Simulation summary

We ran PBEsol on Ca2MnO4(010) (Pbam) (9.2 Å thin film) and found that its CBM depth below vacuum is 2.92 eV.
When PbCd2Se3(010) (C2/c) (18.5 Å thin film) is calculated with r²SCAN, the CBM depth below vacuum is 4.06 eV.
When InNiO3(11-20) (R3c) (7.8 Å thin film) is calculated with HISS, the CBM depth below vacuum is 6.32 eV.
We ran vdW-DF2 on KPdH(100) (Cmcm) (8.2 Å thin film) and found that its CBM depth below vacuum is 3.30 eV.
We ran vdW-DF-C09 on Cd4ZnO5(11-20) (R3m) (3.5 Å thin film) and found that its CBM depth below vacuum is 4.04 eV.
We ran WC on PdNi4S8(001) (F-43m) (4.7 Å thin film) and found that its CBM depth below vacuum is 5.21 eV.
When a nanosheet of HfPtSe2Te2 (Cm) (3L) is calculated with HSE06+D3(BJ) (remark: doubtful), the CBM depth below vacuum is 4.89 eV.
We ran r²SCAN on the (010) surface of CsVSSe2 (P-1) (13.1 Å film) and found that its CBM depth below vacuum is 2.85 eV.
We ran MS-PBEl on KInSbH(11-20) (R3m) (13.6 Å thin film) and found that its CBM depth below vacuum is 2.60 eV.
When MgCd2Se3(10-10) (P-3m1) (10.3 Å thin film) is calculated with N12-SX, the CBM depth below vacuum is 4.10 eV.
We ran SG4 on the (110) surface of CaZnAs (C2/m) (11.6 Å film) and found that its CBM depth below vacuum is 2.88 eV.
We ran HSE06+D3 on a nanosheet of Zr2TiS3Se3 (Cm) (number of layers: 1) and found that its CBM depth below vacuum is 5.21 eV.